crystal	system	method	remark	result
amorphous oxide of In and Zn in the atomic ratio 1:1	Zn atom (bonded to 4 O; 3.33 Å from the defect) at interstitial H (charge -1; as H on metal; nearest metals Zn at 1.7 Å, Zn at 1.8 Å, In at 2.2 Å, Zn at 3.3 Å and Zn at 3.3 Å)	HSE06 on r²SCAN geometries	such values missed their lab check; a learned potential made the glass; usually not the lowest form at this charge; includes a lasting rearrangement of the glass	zinc-67 quadrupolar coupling C_Q -24.8 MHz
the reaction AlH(CH3)2Br* → Al(CH3)2Br* + H* on Al/Sc-terminated Al3Sc(111)	-	optB88-vdW//rev-vdW-DF2	this method puts whole depositions too far uphill	ΔE of reaction with adsorbates at infinite separation -0.21 eV
amorphous InGaZnO4 of low density (4.75 g/cm³)	Ga atom (bonded to 4 O; 2.93 Å from the defect) at an O vacancy (charge +2; the missing O was bonded to 2 Ga and 1 Zn; nearest metals Ga at 2.5 Å, Ga at 2.9 Å, Zn at 3.0 Å, Ga at 3.6 Å and In at 3.8 Å)	LAK on r²SCAN geometries	such values missed their lab check; a learned potential made the glass	gallium-71 quadrupolar coupling C_Q 20.4 MHz
clean Si(001)-2×1, strained by −3.0% in its plane	reaction N (adatom) + Si (top layer) → N (top layer) + Si (adatom) (an adatom's exchange into the top layer), 2.22 nm² cell	transition-state theory on rev-vdW-DF2//r²SCAN+rVV10	not checked against measurements	log10[k(400 °C)/s⁻¹] 7.1; log10[k(600 °C)/s⁻¹] 8.4; log10[k(800 °C)/s⁻¹] 9.3; log10[k(1000 °C)/s⁻¹] 9.9